Simulation summary

[B3LYP-D4/C-PCM] the first intermediate in the aqueous cleavage of the In-N bond of In(OH)2(H2O)-NH2 (a cluster model of InN) by H3PO4, 3 further explicit waters, etchant at 1 mol/L, a path on which the metal first binds the new group; at this point: with the bond whole and a new group other than water on the metal: In(central)–N(leaving) bond length = 2.259 angstrom